[r²SCAN+rVV10 with HSE06 band edges + a hydrogenic model with r²SCAN's band mass] Ga1 Sb1, substitutional tellurium impurity at the antimony site (Te_{Sb}), at the chemical-potential limit giving the lowest formation energy, Δμ(Te) = -0.83 eV, Δμ(Sb) = -0.42 eV (elemental references) (remark: an unsure finite-size correction; not checked against measurements): formation energy with Fermi level at valence band top (charge 0) = 0.93 eV
[r²SCAN with HSE06 band edges] wurtzite AlN (space group P63mc), Cl on N's site, in the growth that favours it most, with chemical potentials relative to the elements of -2.37 eV for Cl and -3.26 eV for N (remark: not converged with the cell's size; not checked against measurements): formation energy with Fermi level at valence band top (charge +2) = -2.85 eV, formation energy with Fermi level in mid gap = 2.75 eV
[r²SCAN with HSE06 band edges] rutile TiO2 (space group P42/mnm), interstitial N, in the growth that favours it most, with chemical potentials relative to the elements of -1.03 eV for N (remark: a lower state may be missing; not checked against measurements): formation energy with Fermi level at valence band top (charge +3) = -0.24 eV, formation energy with Fermi level at valence band top (charge +2) = 1.81 eV, formation energy with Fermi level at valence band top (charge +1) = 3.88 eV, formation energy with Fermi level at valence band top (charge 0) = 5.41 eV, formation energy with Fermi level at valence band top (charge -1) = 7.05 eV, formation energy with Fermi level at valence band top (charge -2) = 10.56 eV
[r²SCAN with HSE06 band edges] t-ZrO2, interstitial zinc (Zn_{i}), dopant-favourable growth limit, μ_Zn − μ_Zn(elemental) = 0 eV (remark: a lower state may be missing; not checked against measurements): formation energy with Fermi level at valence band top (charge +2) = -3.81 eV, formation energy with Fermi level at valence band top (charge 0) = 6.04 eV, formation energy with Fermi level in mid gap = 1.89 eV
[r²SCAN with HSE06 band edges] cuprite Cu2O, substitutional calcium impurity at the copper site (Ca_{Cu}), at the chemical-potential limit giving the lowest formation energy, Δμ(Ca) = -4.92 eV, Δμ(Cu) = 0 eV (elemental references) (remark: not converged with the cell's size; not checked against measurements): formation energy with Fermi level at valence band top (charge +1) = 0.90 eV, formation energy with Fermi level in mid gap = 1.91 eV
[r²SCAN with HSE06 band edges] bromellite (BeO), substitutional sulfur impurity at the oxygen site (S_{O}), at the chemical-potential limit giving the lowest formation energy, Δμ(S) = 0 eV, Δμ(O) = -3.51 eV (elemental references) (remark: not checked against measurements): formation energy with Fermi level at valence band top (charge +2) = -0.06 eV, formation energy with Fermi level at valence band top (charge +1) = 1.33 eV, formation energy with Fermi level at valence band top (charge 0) = 3.13 eV, formation energy with Fermi level at valence band top (charge -1) = 12.39 eV, formation energy with Fermi level at valence band top (charge -2) = 21.34 eV, formation energy with Fermi level in mid gap = 3.13 eV
[r²SCAN with HSE06 band edges] Al7 In1 N8 (space group Cm, #8), substitutional tin impurity at the aluminum site (Sn_{Al}), chemically ordered alloy, host site 2a with 4-fold N coordination, d_avg = 1.91 Å, μ_Sn = 0 eV and μ_Al = -3.06 eV vs. the elements (remark: not checked against measurements): formation energy with Fermi level at valence band top (charge +1) = -1.71 eV, formation energy with Fermi level at valence band top (charge -1) = 6.44 eV, formation energy with Fermi level in mid gap = 0.55 eV
[r²SCAN with HSE06 band edges] tetragonal BaTiO3 (space group P4mm), Ta on Ti's site, in the growth that favours it most, with chemical potentials relative to the elements of 0 eV for Ta and -0.64 eV for Ti (remark: the perfect host is probably unstable at 0 K; not checked against measurements): formation energy with Fermi level at valence band top (charge +1) = -3.17 eV, formation energy with Fermi level in mid gap = -1.52 eV
[r²SCAN with HSE06 band edges] 4H-SiC (space group P63mc, #186), interstitial phosphorus (P_{i}), dopant-favourable growth limit, μ_P − μ_P(elemental) = 0 eV (remark: a lower state may be missing; an unsure finite-size correction; not checked against measurements): formation energy with Fermi level at valence band top (charge +3) = 4.90 eV
[r²SCAN with HSE06 band edges] Hf1 O4 Zr1 (space group P21, #4), interstitial magnesium (Mg_{i}), atomically ordered alloy, growth limit most favourable to defect formation, magnesium chemical potential of -0.53 eV measured from the element (remark: a lower state may be missing; not checked against measurements): formation energy with Fermi level at valence band top (charge +2) = -4.74 eV, formation energy with Fermi level at valence band top (charge 0) = 4.91 eV, formation energy with Fermi level in mid gap = 0.96 eV
[r²SCAN+rVV10 with HSE06 band edges] alpha-GeSe, substitutional magnesium impurity at the germanium site (Mg_{Ge}), at the chemical-potential limit giving the lowest formation energy, Δμ(Mg) = -2.57 eV, Δμ(Ge) = 0 eV (elemental references) (remark: not checked against measurements): formation energy with Fermi level at valence band top (charge 0) = 0.96 eV, formation energy with Fermi level at valence band top (charge -2) = 3.65 eV, formation energy with Fermi level in mid gap = 0.96 eV
[r²SCAN with HSE06 band edges] normal spinel MgAl2O4, substitutional arsenic impurity at the magnesium site (As_{Mg}), at the chemical-potential limit giving the lowest formation energy, Δμ(As) = 0 eV, Δμ(Mg) = -4.07 eV (elemental references) (remark: an unsure finite-size correction; not checked against measurements): formation energy with Fermi level at valence band top (charge +3) = -6.49 eV